Calculated properties

tetragonal FeCuP [P4/nmm] | r2SCAN + spin-orbit coupling | orbital moments (spins along [110], Fe): 0.028 μB | orbital moments (spins along c, Fe): 0.017 μB
honeycomb lithium iridate | rVV10 | volume: 9.3 Å³/atom
rhombohedral Rb3Ce3CdS8 [R-3m] | r2SCAN+rVV10 | mean Bader basin volume (Rb): 28.5 Å³ | mean Bader basin volume (Ce): 19.0 Å³ | mean Bader basin volume (Cd): 17.8 Å³ | mean Bader basin volume (S): 33.4 Å³
hexagonal MnCu6Al [P-6m2] | r2SCAN + spin-orbit coupling | magnetic anisotropy constant: 0.065 MJ/m³ | magnetic anisotropy energy: 0.039 meV per magnetic atom
triclinic RbKFeO3 [P-1] | r2SCAN + spin-orbit coupling | orbital moments (spins along [1 −0.61 −0.61], Fe): 0.001 μB | orbital moments (spins along [0.24 −0.94 1], Fe): 0.009 μB
tetragonal Ho5Au2Sb [I4/mcm], 197Au Mössbauer effect | r2SCAN | quadrupole splitting (Au): -1.91 mm/s | field gradient Vzz (Au): -16.7 ×10²¹ V/m² | field gradient's asymmetry (Au): 0.70
Lu3Si5 in contact with ZnO(10-10) | r2SCAN with HSE06 band edges (remark: this method failed its lab check) | electron barrier: 0.02 eV
monoclinic Tl3BSe3 [P21/m], Si_B defect | HSE06 (remark: further charges may be stable) | transition level above valence band (+1/-1): 0.74 eV | transition level below conduction band (+1/-1): 0.49 eV